{"formula": "Ta (tantalum)", "sg": "Im-3m, no. 229", "case": "random substitution of tantalum by ruthenium, c = 12.0/100 per lattice site", "xc": "PBEsol", "shortest distance from Ru to the nearest Ru [Å]": 2.82, "shortest distance from Ru to the nearest Ta [Å]": 2.66, "shortest distance from Ta to the nearest Ta [Å]": 2.69}